DFT results

crystal, system, functional, remark, work function of the bare surface [eV]
bare (111)-oriented copper surface, "ordered monolayer of the thiol C10H5F17S (R-SH → RS* + ½ H2, R = 1H,1H,2H,2H-perfluorodecyl), molecular coverage 3.64 nm⁻², 2 per periodic cell", rev-vdW-DF2, not checked against measurements, 5.05
bare Mo(110), "ordered monolayer of the carboxylic acid C13H26O2 (R-COOH → RCOO* + ½ H2, R = dodecyl), 4.09 molecules per nm², 2 per cell", optB88-vdW on rev-vdW-DF2 geometries, not checked against measurements; noisy by about 0.05 eV, 4.85